{"formula": "m-hafnia", "case": "arsenic-for-oxygen substitution (As_O), 3-fold O site, q = +1, relaxed to an off-site As_i–V_O-like geometry, no phonon–carrier scattering, defect density 1e20 cm⁻³, isotropic average", "xc": "PBEsol (partly with r2SCAN force constants) + T-matrix and Boltzmann transport", "remark": "the same calculation in r2SCAN missed its lab check on dopants that give free carriers; the defect's scattering is probably a little low; the host's anharmonic force constants fit less well than usual", "lattice thermal conductivity at 300 K (with only the defect's force-constant change) [W/(m K)]": 9.25}
{"formula": "single Cu_N substitution 2.1 Å below the (100) surface of TiN", "xc": "r2SCAN+rVV10 on rescaled rev-vdW-DF2 geometries", "remark": "the same calculation in rev-vdW-DF2 missed its lab check on pure metals; reference state: run without spin, though it may be magnetic", "segregation energy (from the like site 4.3 Å deep, negative if this site is favored) [eV]": -0.03}
{"formula": "antipolar orthorhombic (Pbca) HfO2 with La on 6.25% of cation sites, compensating vacancies on 1.56% and uncompensated vacancies on 3.12% of O sites", "case": "fully relaxed, single Hf30La2O61 SQS", "xc": "HSE06 on r2SCAN+rVV10 geometries", "remark": "not checked against measurements", "computed band gap (counting any defect levels) [eV]": 1.17}
{"formula": "inward diffusion of N at the Al/Ru-terminated RuAl(110) surface", "case": "1.3 N atoms/nm², from its most stable site on the surface to that up to 2.15 Å deep", "xc": "RPBE on rescaled rev-vdW-DF2 geometries", "remark": "not checked against measurements", "overall barrier (without zero-point energy) [eV]": 1.63}